## the reaction Ir(CH2CHCH2)(CO)3* → Ir(CH2CHCH2)(CO)2* + CO* on Ir(111) precovered with 5.6 NH per nm², 1.61 nm² cell
harmonic transition-state theory on r2SCAN+rVV10//rev-vdW-DF2 results
remark: the same calculation in rev-vdW-DF2 missed its lab check on clean surfaces' barriers; the layer has a lower arrangement that the search missed; the layer rearranges into a higher form than its reference, and a lower one may exist; the search may have missed a lower arrangement of the layer; may be too fast, as any rise to the separated fragments isn't counted
log10 of the reaction probability per collision from the gas (300 °C, if the layer doesn't block it): 0.0

## surface reaction CH₃OH(ads) → CH₃O(ads) + H(ads) on Cp-covered Mo(321) (2.4 Cp nm⁻²), surface cell area 1.67 nm²
harmonic transition-state theory on r2SCAN+rVV10//rev-vdW-DF2 results
remark: the same calculation in rev-vdW-DF2 missed its lab check on clean surfaces' barriers; the layer has a lower arrangement that the search missed; any barrier to entering the layer is left out
log10 of the reaction probability per collision from the gas (300 °C, if the layer doesn't block it): 0.0

## reaction Ru(chd)(CO)3* → Ru(cyclo[CH2CHCHCHCHCH])(CO)3* + H* on Ru(10-15) precovered with 5.9 O per nm², 1.69 nm² cell, chd: 1,3-cyclohexadiene
harmonic transition-state theory on rev-vdW-DF2 results
remark: this method missed its lab check on clean surfaces' barriers; the layer rearranges into a higher form than its reference, and a lower one may exist; the search may have missed a lower arrangement of the layer; may be too fast, as any rise to the separated fragments isn't counted
log10 of the reaction probability per collision from the gas (300 °C, if the layer doesn't block it): 0.0

## splitting of surface-bound Si₃H₈ into adsorbed SiH₃SiHSiH₃ and one hydrogen adatom on the silicon-terminated (111) face of NiSi₂ precovered with 15.6 nickel atoms per square nanometer, surface cell area 1.15 nm²
harmonic transition-state theory on optB88-vdW//rev-vdW-DF2 results
remark: the same calculation in rev-vdW-DF2 missed its lab check on clean surfaces' barriers; the barrier may be far too high, as the path may not begin at the reactant's lowest pose
log10 of the reaction probability per collision from the gas (300 °C): 0.0

## the reaction Ni(iPr-amd)2* → Ni(iPr-amd)* + iPr-amd* on Al/Ni-terminated NiAl(110) precovered with 2.4 CH3 per nm², 1.64 nm² cell, iPr-amd: N,N'-diisopropylacetamidinate
harmonic transition-state theory on RPBE//rev-vdW-DF2 results
remark: any barrier to entering the layer is left out; only an estimate, as no saddle converged; may be too fast, as any rise to the separated fragments isn't counted
log10 of the reaction probability per collision from the gas (300 °C, if the layer doesn't block it): -25.8

## splitting of surface-bound SiH₂Cl₂ into adsorbed SiHCl₂ and one hydrogen adatom on the silicon-terminated (10-12) face of NbSi₂ precovered with 5.2 iodine atoms per square nanometer, surface cell area 1.53 nm²
harmonic transition-state theory on rev-vdW-DF2 results
remark: this method missed its lab check on clean surfaces' barriers; the layer rearranges into a higher form than its reference, and a lower one may exist; the barrier may be far too high, as the top wasn't joined to the reactant; any barrier to entering the layer is left out; no saddle, as the path falls straight to the products
log10 of the reaction probability per collision from the gas (300 °C, if the layer doesn't block it): -3.4

## reaction Rh(MeCp)(chd)* → Rh(chd)* + (MeCp)* on Rh(111) precovered with 1.3 (MeCp) per nm², 1.57 nm² cell, chd: 1,3-cyclohexadiene
harmonic transition-state theory on RPBE//rev-vdW-DF2 results
remark: any barrier to entering the layer is left out; the saddle is mainly another motion than the bond's breaking; may be too fast, as any rise to the separated fragments isn't counted
log10 of the reaction probability per collision from the gas (300 °C, if the layer doesn't block it): -21.3

## the reaction Si3H8* → SiH3SiHSiH3* + H* on Si-terminated CoSi2(111) precovered with 1.3 iPr-amd per nm², 1.49 nm² cell, iPr-amd: N,N'-diisopropylacetamidinate
harmonic transition-state theory on RPBE//rev-vdW-DF2 results
log10 of the reaction probability per collision from the gas (300 °C, if the layer doesn't block it): -24.5

## SiH₂Cl₂* → SiHCl₂* + H* on O-precovered, Si-terminated tetragonal WSi₂(112) (12.9 O/nm²), surface cell area 1.24 nm²
harmonic transition-state theory on optB88-vdW//rev-vdW-DF2 results
remark: the same calculation in rev-vdW-DF2 missed its lab check on clean surfaces' barriers; the barrier may be too high, as the path starts above the reactants' lowest state; the surface itself rearranges; the layer rearranges into a higher form than its reference, and a lower one may exist; may include a further rebuilding of the surface
log10 of the reaction probability per collision from the gas (300 °C, if the layer doesn't block it): -16.6

## reaction SiH₃N(CH₃)₂* → N(CH₃)₂* + SiH₃* on Ni/Si-terminated NiSi(111) precovered with 0.6 iPr-dad per nm², 1.54 nm² cell, iPr-dad: 1,4-diisopropyl-1,4-diazabutadiene
harmonic transition-state theory on optB88-vdW//rev-vdW-DF2 results
remark: the same calculation in rev-vdW-DF2 missed its lab check on clean surfaces' barriers; may be too fast, as any rise to the separated fragments isn't counted
log10 of the reaction probability per collision from the gas (300 °C, if the layer doesn't block it): 0.0

## the reaction Co(CH2CHCH2)(CO)3* → Co(CH2CHCH)(CO)3* + H* on Co/Si-terminated CoSi(100) precovered with 5.1 CH3 per nm², 1.56 nm² cell
harmonic transition-state theory on RPBE//rev-vdW-DF2 results
remark: may be too fast, as any rise to the separated fragments isn't counted
log10 of the reaction probability per collision from the gas (300 °C, if the layer doesn't block it): -19.5

## the reaction Al(CH3CH(CH2)CH3)3* → Al(CH3CH(CH2)CH3)2* + CH3CH(CH2)CH3* on Al/Sc-terminated Al3Sc(111) precovered with 2.0 Me-amd per nm², 2.03 nm² cell, Me-amd: N,N'-dimethylacetamidinate
harmonic transition-state theory on RPBE//rev-vdW-DF2 results
remark: the layer rearranges into a higher form than its reference, and a lower one may exist; may be too fast, as any rise to the separated fragments isn't counted
log10 of the reaction probability per collision from the gas (300 °C, if the layer doesn't block it): -27.4